Computed values

According to GGA-PBE, TiHfCo4Ge4 [Cmmm, orthorhombic] has a heat of formation of -0.33 eV per atom. According to GGA-PBEsol, Ti3P-type Ta3Si has a heat of formation of -0.46 eV per atom. When it is measured, the formation enthalpy is -37 kcal/mol (298 K). At the r²SCAN level, Sr2AsF [P4/mmm, tetragonal] shows a heat of formation of -2.38 eV per atom. According to GGA-PBE, Ba3Al3SiGe2 [R32] has a heat of formation of -0.46 eV per atom.